DFT results

compound  case  method  remark  quadrupole coupling C_Q of ¹⁷O [MHz]
amorphous Ga-Zn oxide (Ga:Zn = 5:1)  O atom (bonded to 3 Ga at 1.89 to 1.92 Å) (the higher in coupling of 2 such), defect-free, quenched sample 5  r²SCAN with semicore states  such values missed their lab check; a learned potential made the glass  6.21
amorphous In-Ga-Zn oxide (In:Ga:Zn = 10:1:1)  O atom (bonded to 4 In; 2.86 Å from the defect) at an O vacancy holding one H (charge -1; as H on metal; the missing O was bonded to 4 In; nearest metals In at 2.0 Å, In at 2.4 Å, Zn at 2.6 Å, In at 2.8 Å and In at 2.8 Å)  HSE06 on r²SCAN geometries  such values missed their lab check; a learned potential made the glass; it may ionize in a larger cell; metals trap two of the electrons, and in HSE06 such forms are almost never as stable as charge +1; includes a lasting rearrangement of the glass  -4.20
amorphous In-Ga-O with In:Ga = 2:1  O atom (bonded to 2 In and 1 Ga; 3.29 Å from the defect) at an O vacancy holding two H (charge +2; as one H on metal and a hydroxyl; the missing O was bonded to 2 In and 1 Ga; nearest metals Ga at 1.9 Å, In at 2.2 Å, In at 2.2 Å, In at 3.4 Å and In at 3.7 Å)  LAK on r²SCAN geometries  such values missed their lab check; a learned potential made the glass  -4.41
amorphous phase of In-Ga-Zn-O with 3:1:2 cation stoichiometry  O atom (bonded to 1 In and 2 Zn; 2.71 Å from the defect) at an O vacancy holding one H (charge -1; as H on metal; the missing O was bonded to 3 In and 1 Ga; nearest metals In at 2.0 Å, Ga at 2.1 Å, In at 2.2 Å, In at 2.2 Å and Zn at 3.3 Å)  LAK on r²SCAN geometries  such values missed their lab check; a learned potential made the glass; it may ionize in a larger cell; metals trap two of the electrons, and in HSE06 such forms are almost never as stable as charge +1  3.80
amorphous In-Ga-O with In:Ga = 1:1  O atom (bonded to 1 In and 2 Ga; 2.47 Å from the defect) at an O vacancy (charge +2; the missing O was bonded to 1 In and 3 Ga; nearest metals Ga at 2.2 Å, Ga at 2.3 Å, Ga at 2.3 Å, In at 2.7 Å and Ga at 3.0 Å)  LAK on r²SCAN geometries  such values missed their lab check; a learned potential made the glass  4.13
amorphous Ga-Zn oxide (Ga:Zn = 1:5)  O atom (bonded to 4 Zn; 3.38 Å from the defect) at an O vacancy holding one H (charge -1; as H on metal; the missing O was bonded to 4 Zn; nearest metals Zn at 1.6 Å, Zn at 1.8 Å, Zn at 1.8 Å, Zn at 2.5 Å and Zn at 3.4 Å)  LAK on r²SCAN geometries  such values missed their lab check; a learned potential made the glass; metals trap two of the electrons, and in HSE06 such forms are almost never as stable as charge +1  -1.58
amorphous In-Ga oxide (In:Ga = 3:1)  O atom (bonded to 1 In and 2 Ga; 3.21 Å from the defect) at an O vacancy (charge 0; the missing O was bonded to 3 In; nearest metals In at 1.6 Å, In at 2.2 Å, In at 2.6 Å, In at 2.8 Å and Ga at 3.0 Å)  HSE06 on r²SCAN geometries  such values missed their lab check; a learned potential made the glass  5.29
amorphous In-Ga-Zn oxide (In:Ga:Zn = 5:1:3)  O atom (bonded to 1 In, 1 Ga and 1 Zn at 1.82 to 2.17 Å) (the higher in coupling of 2 such), defect-free, quenched sample 6  LAK on r²SCAN geometries  such values missed their lab check; a learned potential made the glass  5.47